DFT results

1. clean monoclinic HfO2(001) surface, surface O atom (bonded to H and 2 Hf; donating an H bond to F; 0.1 Å above the adsorbate-free surface's top heavy atom) beside reacted HF (split into F (on Hf) and H (on O)), adsorbed at a surface density of 0.95 × 10¹⁴ per cm²: r2SCAN+rVV10 (remark: the surface is metastable, as it has a lower form; other products may be lower) length of the O–H bond 0.97 Å, d_min(O–Hf) 2.07 Å, largest bond length d(O–Hf) 2.19 Å, H···F distance as donor D in D–H···F 1.94 Å
2. amorphous Al2O3 surface with OH at an areal density of 7.2 nm⁻², surface O atom (bonded to H and 2 Al; donating an H bond to O; 1.3 Å below the surface's top heavy atom): r2SCAN+rVV10 (remark: one small patch, and a learned potential made the glass; the surface is metastable, as it has a lower form) length of the O–H bond 0.98 Å, d_min(O–Al) 1.85 Å, largest bond length d(O–Al) 1.87 Å, H···O distance as donor D in D–H···O 1.89 Å
3. α-cristobalite SiO2(101) surface with 4.9 single silanol groups per nm², O atom (in C6H19AlHfN3O2; bonded to H and Al; accepting an H bond from O) of the adsorbed product of the step Al-O-H* + Hf(NMe2)4 → Al-O-Hf(NMe2)3* + HNMe2 (earlier: AlMe3 monomer binds at O-H and loses Me as CH4, then H2O replaces the grafted group's Me with OH, releasing CH4 (twice)), adsorbed at a surface density of 0.61 × 10¹⁴ per cm²: r2SCAN+rVV10 (remark: the product may have lower forms) length of the O–H bond 0.96 Å, length of the O–Al bond 1.73 Å, H···A distance as acceptor A in O–H···A 1.68 Å, vertical distance above the highest heavy atom of the adsorbate-free surface 1.2 Å